Calculated properties

| crystal | system | theory | remark | Al 2p3/2 core-level shift relative to Al bonded to O and 2 C in gas-phase AlMe2(OiPr) [eV] | initial-state part of the Al 2p3/2 shift (relative to Al bonded to O and 2 C in gaseous AlMe2(OiPr)) [eV] | ΔBE_fs(Al 2p3/2) relative to Al bonded to O and 2 C in gas-phase AlMe2(OiPr) [eV] |
|---|---|---|---|---|---|---|
| amorphous Al2O3 with 7.2 F per nm² | Al atom (bonded to O and 2 C, and to F of the surface) of intact adsorbed AlMe2(OiPr), coverage 0.90 per nm² | r²SCAN ΔSCF on r²SCAN+rVV10 geometries | not checked against measurements; one small patch, and a learned potential made the glass; the surface is metastable, as it has a lower form; a bond of the surface opens | 0.42 | 1.12 | -0.70 |